Crystal & System & Theory & Remark & Isotropic ²⁷Al HFCC [MHz] & ²⁷Al anisotropic hyperfine constant b (A∥ = a + 2b) [MHz] \\
\hline
AlN & C$_\text{N}$, charge 0, spin 1/2, about Cs symmetry, nucleus: Al with 4 N at 1.89 to 1.92 Å, 4.79 Å from the atom with the most spin & PBEsol on HSE06 geometries & the isotropic part lacks core polarization & 5.39 & 1.68 \\